Ca2ZnO2I2 (space group C2/m, #12)
functional: PBEsol+D3(BJ)
remark: doubtful: it relaxed to a cell whose proportions differ from the given one's by over 8%
calculated band gap: 3.40 eV

MoSi2-type Au2Al (space group I4/mmm), +1.6% uniaxial strain along [110]
functional: HSE06
calculated band gap: 0.00 eV
measured: unstrained Au2Al (phase not stated): band gap 0 eV (metallic, no gap)